DFT results

RPBE + harmonic transition-state theory on rescaled r2SCAN geometries and vibrations predicts that an extra O atom in amorphous TiSi (mean over cells, no tunneling) (remark: not checked against measurements; a site's energy may be too low, if the glass itself settled; a most stable site has a host atom moved to another place, and a lower one may have been missed; for H in metallic glasses such barriers are mostly above the measured ones; a learned potential made the glass; may be off by several orders of magnitude) has a log10 of the diffusivity in m²/s (25 °C) of -38.3, a log10 of the diffusivity in m²/s (100 °C) of -32.0 and a log10 of the diffusivity in m²/s (400 °C) of -20.6. PBEsol + harmonic transition-state theory on rescaled r2SCAN geometries and vibrations gives N migration by the interstitial mechanism in HfB2 (P6/mmm) (in the fastest direction, within the (001) plane) (remark: not checked against measurements; a lower path may have been missed) a log10 of the diffusivity in m²/s (100 °C) of -23.3, a log10 of the diffusivity in m²/s (400 °C) of -16.1, a log10 of the diffusivity in m²/s (800 °C) of -12.7, an activation energy of diffusion (Arrhenius slope at 400 °C) of 1.20 eV and a log10 of the diffusion prefactor D0 in m²/s (400 °C) of -7.2.